First-principles data

We ran PBEsol on perovskite-type Sc3BIn and found that its density of electronic states g(E) within roughly 0.2 eV on either side of the Fermi level is 0.933 states/eV per atom, its polycrystalline shear modulus in the Voigt-Reuss-Hill approximation is 58.18 GPa, its VRH-averaged elastic modulus E is 141.5 GPa, its elastic constant C11 is 172.1 GPa, its elastic constant C12 is 38.40 GPa and its elastic constant C44 is 53.01 GPa.

We ran r²SCAN on CrW2N3 in P-6m2, No. 187 (remark: not the ground state) and found that its density of electronic states g(E) within roughly 0.2 eV on either side of the Fermi level is 0.524 states/eV per atom, its spin polarization ratio near the Fermi energy is 56.29 % and its max. atomic spin moment ms is 2.446 μB.

When Al2CoTi in Fm-3m, No. 225 is calculated with PW91, the density of electronic states g(E) within roughly 0.2 eV on either side of the Fermi level is 1.009 states/eV per atom, the mean magnitude of the group velocity on the Fermi surface is 1.859 10⁵ m/s, the spin polarization ratio near the Fermi energy is 75.88 % and the max. atomic spin moment ms is 0.623 μB.

We ran revPBE+D3(BJ) on InAg in P4/mmm, No. 123 (+1.2% biaxial strain in the (001) plane) and found that its density of electronic states g(E) within roughly 0.2 eV on either side of the Fermi level is 0.342 states/eV per atom, its mean magnitude of the group velocity on the Fermi surface is 11.64 10⁵ m/s, its E_strain is 1.598 meV atom⁻¹ and its ⟨σ∥⟩ (tension positive) is 1.133 GPa.

When SnBeSi2P4 in I-4, No. 82 (at 4 GPa) is calculated with LAK, the density of electronic states g(E) within roughly 0.2 eV on either side of the Fermi level is 0.393 states/eV per atom.

When NiPtGeSi in Pmc21, No. 26 (+2.25% shear strain between [001] and [100]) is calculated with PBE, the density of electronic states g(E) within roughly 0.2 eV on either side of the Fermi level is 0.254 states/eV per atom.

When ScMo2Cr in P2/m (+2% biaxial strain in the (100) plane) is calculated with PBEsol, the density of electronic states g(E) within roughly 0.2 eV on either side of the Fermi level is 1.078 states/eV per atom, the mean magnitude of the group velocity on the Fermi surface is 3.467 10⁵ m/s, the E_strain is 8.956 meV atom⁻¹ and the ⟨σ∥⟩ (tension positive) is 4.775 GPa.

We ran r²SCAN on CuLuCsO3 in Imm2, No. 44 and found that its density of electronic states g(E) within roughly 0.2 eV on either side of the Fermi level is 0.205 states/eV per atom.

We ran AM05 on Hf3TiN4 in Pm-3m (+1.5% uniaxial strain along [111], other dimensions held) and found that its density of electronic states g(E) within roughly 0.2 eV on either side of the Fermi level is 0.390 states/eV per atom.

We ran LDA on TiCo in P4/nmm and found that its density of electronic states g(E) within roughly 0.2 eV on either side of the Fermi level is 1.126 states/eV per atom and its mean magnitude of the group velocity on the Fermi surface is 2.757 10⁵ m/s.

We ran PBEsol on WSiC2 in P3m1 (-0.5% biaxial strain in the (0001) plane) (remark: doubtful: the average over energy may be far from the value at the Fermi level itself, and can even change the other way) and found that its density of electronic states g(E) within roughly 0.2 eV on either side of the Fermi level is 0.321 states/eV per atom.

When HfZr2Nb2N5 in R3m (-1.6% biaxial strain in the (0001) plane) is calculated with PBE, the density of electronic states g(E) within roughly 0.2 eV on either side of the Fermi level is 0.344 states/eV per atom and the ⟨σ∥⟩ (tension positive) is -7.161 GPa.